CaAu4Al8Si (P4mm) by DFT-PBEsol → D(E) averaged from about 0.4 eV below to about 0.4 eV above EF 0.280 states/eV per atom
CaPt2AuO6 (C2/m), C-on-O substitution (C_O) (3-fold site), 1/18 substitution by DFT-HSE06 → D(E) averaged from about 0.4 eV below to about 0.4 eV above EF 0.210 states/eV per atom
Pd3Te4 (I4_1/amd) by AM05 → D(E) averaged from about 0.4 eV below to about 0.4 eV above EF 0.563 states/eV per atom
Mg2PdAu4Zn (P4/mmm), Ga substituting for Au, 1 in 16 by DFT-HSE06 (remark: doubtful) → D(E) averaged from about 0.4 eV below to about 0.4 eV above EF 0.238 states/eV per atom
Hf2PdAl3 (P6_3/mmc) by DFT-HSE06 → D(E) averaged from about 0.4 eV below to about 0.4 eV above EF 0.600 states/eV per atom
NaMoO2 (P-1), vanadium-on-Mo substitution (site 2 of 2), 1/8 substitution by DFT-PBEsol → D(E) averaged from about 0.4 eV below to about 0.4 eV above EF 0.208 states/eV per atom
4Hb-TaSe2, Cl-on-Se substitution (Cl_Se) (site 1 of 2), 1/24 substitution by rev-vdW-DF2 → D(E) averaged from about 0.4 eV below to about 0.4 eV above EF 0.574 states/eV per atom
Ga2NAs (Pm), C substituting for N (site 3 of 3), 1 in 6 by DFT-r2SCAN → D(E) averaged from about 0.4 eV below to about 0.4 eV above EF 0.093 states/eV per atom
Zr2VGe6 (C222) by DFT-HSE06 → D(E) averaged from about 0.4 eV below to about 0.4 eV above EF 0.306 states/eV per atom
WCo3Ni4 (I4/mmm), Pd-on-Co substitution (Pd_Co) (next to 4 Co and 8 Ni), 1/12 substitution by DFT-r2SCAN → D(E) averaged from about 0.4 eV below to about 0.4 eV above EF 0.823 states/eV per atom, spin polarization ratio near the Fermi energy -39.72 %, net spin magnetic moment per cell 24.62 Bohr magnetons, highest spin magnetic moment among all atomic sites 2.118 Bohr magnetons
Fe5Al8 (I-43m), Cd-on-Al substitution (Cd_Al) (12-fold site), 1/16 substitution by HISS → D(E) averaged from about 0.4 eV below to about 0.4 eV above EF 0.246 states/eV per atom, spin polarization ratio near the Fermi energy 3.01 %, net spin magnetic moment per cell 24.38 Bohr magnetons, highest spin magnetic moment among all atomic sites 2.904 Bohr magnetons
BaMg2AgGa (I4mm) by DFT-PBEsol → D(E) averaged from about 0.4 eV below to about 0.4 eV above EF 0.679 states/eV per atom
Zr3Co8Ni (Cm), neutral Co vacancy (V_Co) (site 3 of 4), 36-atom supercell by DFT-HSE06 → D(E) averaged from about 0.4 eV below to about 0.4 eV above EF 0.404 states/eV per atom, spin polarization ratio near the Fermi energy 11.81 %, net spin magnetic moment per cell 35.18 Bohr magnetons, highest spin magnetic moment among all atomic sites 2.003 Bohr magnetons
δ′-Ti2N by optB88-vdW → D(E) averaged from about 0.4 eV below to about 0.4 eV above EF 0.513 states/eV per atom
Ta5Ti3C8 (C222), neutral C vacancy (V_C) (site 3 of 3), 32-atom supercell by OFR2 → D(E) averaged from about 0.4 eV below to about 0.4 eV above EF 0.302 states/eV per atom
MgY2Ag (Fm-3m) by DFT-r2SCAN → D(E) averaged from about 0.4 eV below to about 0.4 eV above EF 0.887 states/eV per atom
KBaTa2O6 (Fm-3m), neutral Ta vacancy (V_Ta), 30-atom supercell by DFT-PBEsol → D(E) averaged from about 0.4 eV below to about 0.4 eV above EF 0.487 states/eV per atom
La4Ni5PtMn2Si8 (I-42m) by DFT-PBEsol → D(E) averaged from about 0.4 eV below to about 0.4 eV above EF 0.567 states/eV per atom, spin polarization ratio near the Fermi energy -2.50 %, highest spin magnetic moment among all atomic sites 2.395 Bohr magnetons, excess enthalpy over a mechanical mixture of P-4m2 La2Ni3MnSi4 and P-4m2 La2Pt3MnSi4 -13.32 meV atom⁻¹
L12 TaCo3, Mg-on-Ta substitution (Mg_Ta), 1/8 substitution by HSE03 → D(E) averaged from about 0.4 eV below to about 0.4 eV above EF 0.362 states/eV per atom
Ca2Pt4AuSn3 (P-4m2), neutral Pt vacancy (V_Pt) (site 1 of 3), 30-atom supercell by optB88-vdW → D(E) averaged from about 0.4 eV below to about 0.4 eV above EF 0.464 states/eV per atom
YPt2Cu (P4/mmm), Fe substituting for Pt, 1 in 16 by DFT-r2SCAN → D(E) averaged from about 0.4 eV below to about 0.4 eV above EF 0.192 states/eV per atom, spin polarization ratio near the Fermi energy -7.74 %, net spin magnetic moment per cell 2.096 Bohr magnetons, highest spin magnetic moment among all atomic sites 2.784 Bohr magnetons
ZrTaNb4N6 (P3m1) by DFT-r2SCAN → D(E) averaged from about 0.4 eV below to about 0.4 eV above EF 0.236 states/eV per atom
Sc3PdAl3Si2 (P31m), Sn-on-Si substitution (Sn_Si), 1/6 substitution by DFT-r2SCAN (remark: doubtful: the average over energy may be far from the value at the Fermi level itself, and can even change the other way) → D(E) averaged from about 0.4 eV below to about 0.4 eV above EF 0.406 states/eV per atom
4H-NbSe2 (P-6m2) by DFT-r2SCAN → D(E) averaged from about 0.4 eV below to about 0.4 eV above EF 0.723 states/eV per atom